Ge3Sn3N8 (space group Pm)
functional: MACE-MPA-0 (machine-learned potential)
mean atomic volume: 14.8 A^3/atom